Computed values

clean Mo(110) surface, reaction SiH2(NEt2)2 → C8H21N2Si* + H* (by C-H scission; SiH2(NEt2)2 = bis(diethylamino)silane) at a full inhibitor layer of butanethiol (bound by BuSH → C4H9S* + ½ H2; 5.9 per nm²), 1.54 nm² supercell, gas pressure 10 Pa by transition-state theory on rev-vdW-DF2//r2SCAN+rVV10 (remark: not checked against measurements; from a constrained structure, not a true saddle; with estimated vibrations) => Arrhenius activation energy E<sub>a</sub> with the adsorbed state as initial state, T = 250 °C 5.04 eV, common logarithm of the forward reaction rate coefficient (per second, from the adsorbed state) at 250 °C -36.8, log10 of the reaction probability at 250 °C -52.4